transition-state theory on ωB97M-V//r²SCAN+rVV10 run on amorphous HfO2 surface with an OH density of 6.7 nm⁻², reaction O-H* + InMe3 → O-InMe2* + CH4 (InMe3 = trimethylindium) at a full inhibitor layer of (dimethylamino)trimethylsilane (bound by SiMe3(NMe2) + H* → SiC3H9* + C2H7N; 2.5 per nm²), less one molecule per cell,, 1.19 nm² supercell, gas pressure 10 Pa (remark: not checked against measurements; one patch of a glass that a learned potential made; with estimated vibrations) finished: log10 of the site-normalised net rate (s⁻¹) at 150 °C, parallel reactions not considered = 0.3, log10 of the site-normalised net rate (s⁻¹) at 250 °C, parallel reactions not considered = -0.1, log10 of the site-normalised net rate (s⁻¹) at 350 °C, parallel reactions not considered = -0.5